Simulation summary

When a substitutional cobalt impurity at the zirconium site in monoclinic zirconium dioxide (M_tot = 5 μ_B at q = 0, M_tot = 4 μ_B at q = -1) is calculated with HISS (remark: such values missed their lab check), the photoluminescence linewidth at 0 K for recombination of a conduction-band electron with the defect in charge state 0 is 0.57 eV.

We ran rev-vdW-DF2//r²SCAN+rVV10 on the etch step H(g) → H (on the site's own Si), with the surface's Ge-Si (the named bond) parted (the first reaction of H• near the Si-Ge back bond of (*Ge)2SiH2; once the site has reacted with 1 H2) on Si0.5Ge0.5(100)-(2×1), with one H on each dimer atom (initial bond lengths at one Si site: Si–H 1.49 and 1.49 Å, Si–Ge 2.38 and 2.38 Å, cell area 1.22 nm²) (remark: not checked against measurements; one random arrangement of the alloy) and found that its reaction energy from the separated reactants to the product is -1.40 eV.